First-principles data

1. ordered Ge0.5Si0.5O2 (space group Cmmm), +3% uniaxial strain along [100]: PBE0 computed min. direct gap 5.518 eV
2. ordered W0.25Mo0.75O3 (space group Pm), +3% biaxial strain in the (001) plane: PBE computed min. direct gap 2.516 eV
3. ZnF2 (space group P42/mnm), on the lattice of NiF2: PBE computed min. direct gap 3.890 eV [measured: unstrained ZnF2 (P42/mnm): band gap = 7.0 eV]
4. Br4CdPb, 2D form, +1% biaxial strain in its plane: PBEsol computed min. direct gap 3.406 eV